DFT results

## In9Ni2Cs (P6/mmm, No. 191)
r2SCAN+rVV10 results
bulk modulus K: 55 GPa

## ordered Ga2Te2.5S0.5 (Pmm2, No. 25)
HSE06 results
theoretical smallest direct gap: 1.20 eV
theoretical band gap in the presence of spin-orbit coupling: 0.99 eV

## Ta2Co (I4/mcm)
r2SCAN+rVV10 results
Wulff shape elongation: 1.01
flatness of the minimum-surface-energy crystal shape: 1
average surface energy of the equilibrium crystal shape: 3.25 J/m^2
E_f of a 5 nm nanoparticle: 0.193 eV/atom
sphericity (Wulff construction): 0.97
relative area of the {001} form in the equilibrium morphology: 3.9 %

## Mg2CdSe3 (Cc)
G0W0 with spin-orbit coupling results
theoretical energy gap: 3.39 eV

## AlYGeO5 (Pbam, No. 55)
an estimate of Ce³⁺'s light (r2SCAN+U ΔSCF and a learned potential's force constants) results
estimated ΔE_Stokes(Ce³⁺): 0.25 eV
estimated bandwidth of each component of the Ce³⁺ emission doublet at 300 K: 216 meV

## YSbSe3 (P21/m, No. 11)
G₀W₀@r2SCAN (with r2SCAN's spin-orbit coupling added) results
theoretical direct bandgap Eg,dir (G0W0 with SOC): 1.98 eV
theoretical difference between the direct and fundamental band gaps (G0W0+SOC): 0.37 eV

## Pt5Sc6 (013) (Immm, No. 71)
r2SCAN+rVV10 results
surface energy: 1.56 J/m^2

## Hf16CuBa15O48 (I4mm, No. 107)
PBEsol results
remark: the magnetic order is undecided
largest local moment: 0.54 μB
μ0M: 0.01 T
energy of the lowest non-ferromagnetic order relative to the ferromagnetic state: 0.0 meV per magnetic atom

## V3TaC (100) (Pnma, No. 62)
BEEF-vdW, on RPBE's structures results
BEEF-vdW hydrogen adsorption energy E_ads: -1.15 eV

## Ga2Pd2La (P4/nmm, No. 129)
r2SCAN results
atomic volume: 19.6 Å3/atom

## simple cubic BiBaO3 (110)
r2SCAN results
WF: 4.55 eV

## CaCu5-type Ni5La, neutral nickel vacancy defect
r2SCAN results
net moment change per monovacancy (ΔM_vac): -0.48 μB

## B27 CuY
r2SCAN results
magnetization M: 0.00 μ_B/atom

## W4Gd2O15 (P21/c, No. 14)
r2SCAN+U results
bulk modulus K: 48 GPa

## Al2Hf5C3 (R-3m, No. 166)
r2SCAN results
theoretical energy gap: 0.00 eV

## Zr5C3As2 (R-3m, No. 166)
r2SCAN results
magnetization M: 0.00 μ_B/atom

## AlFe2Tb (P-3m1, No. 164)
r2SCAN results
remark: 4f moments left out
largest local moment: 2.70 μB
μ0M: 0.75 T
abs(P(EF)): 27 %
energy of the lowest non-ferromagnetic order relative to the ferromagnetic state: 11 meV per magnetic atom

## Mo11Ta5 (P4/mmm, No. 123)
r2SCAN results
modulus of rigidity (G): 114 GPa
E: 298 GPa

## Ag2GeTe2Se (Cmc21)
HSE06 with spin-orbit coupling results
minimum direct gap minus fundamental gap from HSE06 with spin-orbit coupling: 0.02 eV
HSE06 energy gap without minus with spin-orbit interaction: 0.07 eV

## B2 RuHf (211)
r2SCAN results
WF: 3.47 eV

## Os4Ca3Ge4 (I-43m, No. 217)
r2SCAN results
magnetization M: 0.00 μ_B/atom

## chalcopyrite GaLiTe2 (110)
r2SCAN+rVV10 results
ionization potential (IP): 5.81 eV

## Ga2CuAsTe2 (001) (I-4m2, No. 119)
HSE06, as a correction to r2SCAN+rVV10 results
IP_HSE06: 4.72 eV
depth of the HSE06 conduction band minimum below the vacuum level: 3.61 eV

## Ge3Te2Se (P-3m1, No. 164)
r2SCAN+rVV10 results
mass density: 6.21 g/cc
E_hull (compound itself excluded from the hull): 64 meV/atom
E_coh per atom: 3.38 eV/atom